* W2GeC (P6_3/mmc), in the Nb2GeC lattice: GGA-PBEsol lowest optical phonon at the zone centre (negative if imaginary) 42.39 cm⁻¹
* Y3AlIn2O9 (Cc): GGA-PBEsol (remark: doubtful) hole mass (harmonic mean over directions) 2.525 m_e
* Pb4CdSTe4 (R-3m), at a pressure of 8 GPa: CAM-B3LYP theoretical smallest direct gap 3.010 eV
* Cu4TiTe2S2 (Fmm2): AM05 (remark: doubtful) hole mass (harmonic mean over directions) 1.019 m_e
* CaScSb (I4/mmm): LAK density of states within about 0.2 eV of the Fermi level 1.065 states/eV per atom
* ordered Cd0.5Zn0.5S0.75Te0.25 (R3m), biaxially strained by -2% in the (0001) plane: SG4 (remark: without LO-TO splitting) highest zone-center phonon 332 cm⁻¹
* half-Heusler ScPdSb (F-43m), biaxially strained by +0.5% in the (001) plane: DFT-LDA energy relative to the unstrained cell 0.542 meV/atom, mean in-plane stress, positive in tension 0.860 GPa
* ordered Ba0.5Sr0.5Au (P4/mmm): GGA-PBEsol (remark: without LO-TO splitting) highest zone-center phonon 128 cm⁻¹
* LaRh2In2B (P4/mmm), in the LaCo2In2B lattice: HSE lowest optical phonon at the zone centre (negative if imaginary) 90.52 cm⁻¹
* ordered Hg0.25Zn0.75S0.75Te0.25 (R3m), -0.8% uniaxial deformation along [1-100]: GGA-PBEsol volume 22.4 Å³ per atom
* ordered In0.25Ga0.25Al0.5Sb (P-4m2): DFT-LDA hole mass (harmonic mean over directions) 0.068 m_e
* LaZnPN (R3m): MACE-MPA-0 (machine-learned potential) (remark: doubtful: it relaxed to a cell whose proportions differ from the given one's by over 8%) volume 20.2 Å³ per atom
* Y3GaAl2N6 (P3m1): SCAN+rVV10 electron effective mass 0.27 electron masses
* Mo2CuAl (P4/mmm), in the Ti2CuAl lattice: SOGGA11 density of states within about 0.2 eV of the Fermi level 0.597 states/eV per atom, mean Fermi velocity 4.486 10⁵ m/s
* Pb7Sn3 (C2/m), -2% biaxial strain in the (001) plane: r²SCAN volume 29.7 Å³ per atom
* HfZrO4 (Pc), +1% biaxial strain in the (001) plane, other dimensions held: DSH+SOC theoretical smallest direct gap 6.838 eV